Simulation summary

formula  space group  system  method  remark  result
AlCuPt2  P4/mmm  Sb on the Cu site (SbCu), 1 in 8  r2SCAN meta-GGA  -  N(E) within ~0.4 eV of EF 0.266 states/eV per atom
TaScPb2O6  Pmm2  Cl on the O site (ClO) (site 3 of 5), 16.7% Cl  PBE0  doubtful: the moment doesn't fit the electron count, so bands are partly filled on this k-mesh  theoretical highest occupied to lowest unoccupied eigenvalue gap 0.000 eV; total magnetization of the cell 0.750 μB; highest spin moment of any atom 0.140 μB
NaFrH2  P4/nmm  -  r2SCAN meta-GGA  -  theoretical largest energy gap near the Fermi level 3.017 eV; theoretical highest occupied to lowest unoccupied eigenvalue gap 3.017 eV
PdLaGe2  Cmcm  -  r2SCAN meta-GGA  -  N(E) within ~0.2 eV of EF 0.365 states/eV per atom
NbW3S7Se  P3m1  Bi substituting for Se, 1 in 4  rev-vdW-DF2  -  N(E) within ~0.4 eV of EF 0.157 states/eV per atom
ordered PbS0.125Se0.375Te0.5  R-3m  neutral H at an interstitial site (H_i), 32-atom cell, from the pure elements  DFT (PBEsol)  -  E_form 1.00 eV
InPd2Tb2 (100) surface  P4/mbm  3.8 Å film  r2SCAN meta-GGA  doubtful: the cell isn't fully relaxed  γ_surf 1.22 J m-2
CuAg5Sc6  Immm  -  N12  -  N(E) within ~0.4 eV of EF 1.037 states/eV per atom
SnZn2As3 (010) surface  Cc  6.1 Å film  DFT-LDA  -  theoretical E_gap 0.00 eV
Sn3GeSi2  Cm  neutral antisite Sn on the Ge sublattice (SnGe) (next to 1 Si and 3 Sn), 36-atom cell, from the pure elements  optB88-vdW  doubtful: it includes the strain energy of another functional's geometry  E_form 0.36 eV
Mo3Ge2Si4  I4/mmm  Bi on the Ge site (BiGe), 25% Bi  AM05  -  N(E) within ~0.4 eV of EF 0.227 states/eV per atom
Ti4Rh8NiPd3  I4/mmm  -  r2SCAN meta-GGA  -  formation enthalpy -0.63 eV per atom
ScInS2  P63/mmc  -  PET-OMat-S (machine-learned potential)  -  volume 22.8 Å³/atom
Rh6MnCr5  Cmmm  -  DFT (PBEsol)  not the ground state; doubtful  volume 12.6 Å³/atom
Sr2Si (110) surface  Pnma  8.6 Å film  HSE06 hybrid DFT  doubtful  theoretical E_gap 0.30 eV
SnPd4Ba2Sb3  C222  Pt on the Pd site (PtPd) (site 2 of 3), 1 in 12  r2SCAN+rVV10  -  N(E) within ~0.4 eV of EF 0.489 states/eV per atom
CdZn3S3Te  Cm  (010) surface, 5.9 Å film  HSE06 hybrid DFT  -  E_vac − E_VBM 6.29 eV
AuSrP  Immm  S on the P site (SP), 1 in 8  GAM  -  N(E) within ~0.4 eV of EF 0.138 states/eV per atom
SnZr3Te8  P63mc  -  DFT-LDA  -  N(E) within ~0.4 eV of EF 0.412 states/eV per atom
Bi4P3Se  Pm  -  DFT (PBEsol)  -  lattice constant b 3.968 Å; ρ_calc 8.225 g/cm3; average nearest-neighbor distance ⟨dNN⟩ 2.773 Å; average distance from Bi to its 6 nearest neighbors 2.953 Å
ordered InGaS1.5Se1.5 (100) surface  C2  19.0 Å film  HSE06 hybrid DFT  doubtful: it includes the strain energy of another functional's geometry  γ_surf 0.26 J m-2
Mn5Si3-type Zr5Si3  P63/mcm  Cr substituting for Zr (8-fold site), 10% Cr  DFT-LDA  -  N(E) within ~0.4 eV of EF 0.557 states/eV per atom
Ga4Co5Mg (110) surface  P4/mmm  4.1 Å film  PBEsol+DMFT  -  largest long-lived d-shell local moment in the paramagnetic state 0.899 μB; largest instantaneous d-shell magnetic moment 1.566 μB; quasiparticle mass renormalisation 2.485
Mo3WNb (100) surface  I4mm  11.1 Å film  HSE06 hybrid DFT  -  workfunction 3.85 eV